{"formula": "V_O–2F complex near the a-SiO2/a-InGaZnO4 interface in model 2", "case": "0.4 Å into the amorphous SiO2 from interface 1", "xc": "HISS", "remark": "one site in one model; shallow levels aren't counted", "stable charge across the gap of amorphous InGaZnO4 [e]": 0.00}